Compound  Space group  Case  Functional  Remark  Result
amorphous InGaZnO4 (cooled at 3 K/ps)  -  H atom (neighbours Zn at 1.68 Å (which has 4 O), Ga at 2.11 Å (5 O); nearest O at 2.34 and 2.36 Å) with the most spin in its sphere at interstitial H (charge 0; as H on metal; nearest metals Zn at 1.7 Å, Ga at 2.1 Å, Ga at 2.6 Å, In at 2.9 Å and In at 3.3 Å)  HSE06 on r2SCAN geometries  a learned potential made the glass; the structure isn't a minimum in HSE06; this form is never the stable one in HSE06  local s spin magnetization inside the PAW sphere 0.236 electrons
Ge:Tl (Fd-3m, [Tl] = 3.4×10²⁰ cm⁻³, 0.781% of Ge sites)  -  periodic dopants in charge state q = 0, undoped lattice parameters from r2SCAN, w/o SOC, CB edge taken as E_c(L)  r²SCAN  not checked against measurements  relative band velocity at E_F (doped/undoped, with the dopant-array band-folding correction) 0.96; spectral weight of the band crossing E_F after unfolding 84 %; proportion of the band's wavefunction weight on Tl sites at E = E_F 4.0 %; projected weight of the undoped band on the atom to be replaced, at the Fermi surface 0.8 %
amorphous In-Ga-O with In:Ga = 3:1  -  O atom (bonded to 3 In; 2.32 Å from the defect) at interstitial H (charge +1; as a hydroxyl; nearest metals In at 2.8 Å, Ga at 2.9 Å, In at 2.9 Å, In at 3.1 Å and In at 3.1 Å)  LAK on r2SCAN geometries  such values missed their lab check; a learned potential made the glass; includes a lasting rearrangement of the glass  oxygen-17 quadrupolar coupling C_Q 4.63 MHz
Ru  Fm-3m  (111) intrinsic stacking fault, 3% tensile strain normal to the plane, including the work done against the constant normal stress  LDA on r2SCAN geometries  not checked against measurements  planar fault energy -429 mJ/m²
an extra In atom in amorphous Al3O3N  -  mean over cells' lowest sites  DD-PBE0 on r2SCAN geometries  not checked against measurements; a learned potential made the glass; charge or spin leaves the guest in some cells; an electronic state is unsure  (+/0) CTL above the VBM 5.20 eV
zinc-blende Ge0.5Si0.5  F-43m  Re-on-Ge substitution (ReGe)  r2SCAN with HSE06 band edges  -  most positive thermodynamically stable charge state 0.00 e; lowest stable net charge -1 e
α-quartz SiO2(0001) with a silanol number of 9.7 OH/nm² (all geminal)  -  etch step (*O)2SiF2 + SF4(g) → (*O)SiF3 + *OSF3 (SF4 breaking the Si-O back bond), periodic slab with a lateral area of 1.44 nm²  HSE06-D3(BJ)//r2SCAN+rVV10  not checked against measurements  reactant adsorption energy (negative if bound) -0.49 eV; relative energy of the product (separated reactants = 0) 1.64 eV; reaction energy ΔE at the best site identified (product minus isolated reactants) 1.38 eV
clean (110)-oriented NiAl surface  -  reaction Hf(NMe2)4 → C8H23HfN4* + H* (by C-H scission; Hf(NMe2)4 = tetrakis(dimethylamido)hafnium) at a full inhibitor layer of aniline (bound by aniline → C6H6N* + ½ H2; 4.3 per nm²), less one molecule per cell,, in-plane cell area 0.92 nm², pressure of the gas 10 Pa  transition-state theory on rev-vdW-DF2//r2SCAN+rVV10  not checked against measurements; a product has no bond to the surface, and might desorb; with estimated vibrations  log10 of the back-reaction rate constant in s⁻¹ at 250 °C 7.0
a free-standing (111) film of 5 cation layers cut from cubic P-43m HfO2  -  with 1 HF taken up on each face per 44 Å² cell  r2SCAN+rVV10  not checked against measurements; the film left that phase as it relaxed, and what it became depends on the search  distance between cation planes 1 and 2, counting inward from the surface (average of top and bottom faces) 2.922 Å; distance between cation planes 2 and 3, counting inward from the surface (average of top and bottom faces) 2.948 Å
gas-phase dissociation AlMe2(vinyl) → AlMe2 + C2H3  -  -  B2GP-PLYP-D3(BJ)//ωB97X-D3(BJ)  not checked against measurements  bond dissociation energy at 0 K 3.90 eV
decomposition of adsorbed Al(C2H5)Cl2 to adsorbed AlCl2 and adsorbed C2H5 on Al/Sc-terminated Al3Sc(111)  -  -  rev-vdW-DF2  -  Al-C separation at the saddle point for the dissociating bond 2.63 Å; imaginary frequency of the transition state (magnitude, rigid slab) 139 cm^-1; net Bader charge of the adsorbate at the transition state -1.30 e; ZPE difference between transition state and initial state -0.02 eV
SiH3(NiPr2) adsorption on OH- and H-covered Si(100)-2×1, one OH and one H per dimer, all OH on the same side of the row  -  coverage 0.85 × 10¹⁴ cm⁻², molecular state  ωB97M-V//r2SCAN+rVV10  not checked against measurements  adsorption energy (negative if bound) -0.75 eV